DD-RSH-CAM with spin-orbit coupling run on tetragonal Na2S4SnZn finished: calculated DD-RSH-CAM minimum direct gap minus fundamental gap = 0.00 eV
DD-RSH-CAM with spin-orbit coupling run on GeS4Si in I-4 finished: calculated DD-RSH-CAM minimum direct gap minus fundamental gap = 0.23 eV